First-principles data

According to r2SCAN, boron trapped by the nickel vacancy in cubic trinickel silicide (Ni3Si) (#221) (B next to 8 Ni and 4 Si) has a Bader charge of B of -0.21 e and a Bader volume of B of 8.3 Å³.

According to r2SCAN, substitutional B on the Ga site at the (111) intrinsic stacking fault in cubic gallium(III) nitride (GaN) (#216) (charge 0) has a Bader charge of B (on the site nearest the fault plane) of 2.19 e, a distance from B to its nearest atom (on the site nearest the fault plane) of 1.667 Å, a Bader charge of B (far from the fault) of 2.19 e, a distance from B to its nearest atom (far from the fault) of 1.662 Å and a relaxation volume (far from the fault) of -13.3 Å³.

According to r2SCAN (VASP), substitutional B on the Al site at the (111) intrinsic stacking fault in cubic aluminum nitride (AlN) (#216) (charge 0) has a Bader charge of B (on the site nearest the fault plane) of 2.2 e, a shortest B-N distance (on the site nearest the fault plane) of 1.647 Å, a displacement of B off its site (on the site nearest the fault plane) of 0.03 Å, a Bader charge of B (far from the fault) of 2.2 e, a shortest B-N distance (far from the fault) of 1.681 Å and a displacement of B off its site (far from the fault) of 0.00 Å.

According to r2SCAN on r2SCAN+rVV10 geometries, a B atom (in BCl; bonded to Cl, and to 4 W of the surface) of reacted BCl3 (split into BCl (on W) and 2 × Cl (on W)) on clean W(110) (coverage 0.88 per nm²) (remark: other products may be lower) has a Bader charge of B (ground state) of 0.03 e, a Bader charge of B (with the core hole, counting its charge) of -0.83 e and an adsorbate's gain of Bader electrons with the core hole (which overstates the charge transfer) of 1.41.